{"compound": "Co2SbTe2Se", "space_group": "P21/c", "method": "r2SCAN", "bulk elastic modulus [GPa]": 90}
{"compound": "ZnBe4Se5", "space_group": "I-4", "system": "(120) surface", "method": "r2SCAN", "IP [eV]": 6.20}
{"compound": "Nd5CSe4", "space_group": "C2/m", "system": "(010) surface", "method": "r2SCAN", "E_vac − E_F [eV]": 2.73}
{"compound": "potassium thallium iodide (KTlI4)", "space_group": "#107", "method": "HSE06", "calculated smallest valence-to-conduction band separation at the same k-point [eV]": 2.15}